Simulation summary

## BaEuCu2Se2F2 [P4mm], +2% biaxial strain in the (001) plane, other dimensions held
HSE06 hybrid DFT results
largest spin moment on one atom: 6.722 μB